{"formula": "tetragonal PtPd2Yb", "sg": "P4/mmm", "case": "-0.8% biaxial strain in the (001) plane", "xc": "r2SCAN", "cell parameter a [Å]": 4.070, "D_calc [g/cm3]": 14.36, "longest Yb–X distance (X = first-shell neighbor) [Å]": 2.878, "out-of-plane strain ε_⊥ for the (001) orientation [%]": 0.969}
{"formula": "Mg2Ga2O5", "sg": "P63/mmc", "xc": "SCAN", "remark": "doubtful", "hole effective mass (harmonic mean over directions) [m_0]": 3.068}
{"formula": "SNF3", "sg": "Pnma", "case": "at 6 GPa", "xc": "r2SCAN", "hole effective mass (harmonic mean over directions) [m_0]": 2.108}
{"formula": "tetragonal Sn3NiEu", "sg": "I4mm", "xc": "BEEF-vdW", "magnetic moment per atom [Bohr magnetons per atom]": 1.4}